{"compound": "bare Ru(0001) versus amorphous SiO2 with 4.1 OH per nm²", "system": "initial uptake of trihydrido(trimethylamine)aluminium with no inhibitor, precursor at 10 Pa", "method": "transition-state theory on optB88-vdW//r²SCAN+rVV10 (no better than guessing on published processes)", "remark": "r2SCAN+rVV10 missed its lab check on sticking probabilities; first steps on ideal surfaces, not a film's selectivity; one patch of a glass that a learned potential made; the slab has a lower form; this approach missed its lab check on selectivity; uptake on Ru(0001) may be too high", "log10 uptake rate on Ru(0001) minus log10 uptake rate on SiO2 at 150 °C": 0.0, "log10 uptake rate on Ru(0001) minus log10 uptake rate on SiO2 at 250 °C": 0.0, "log10 uptake rate on Ru(0001) minus log10 uptake rate on SiO2 at 350 °C": 0.0}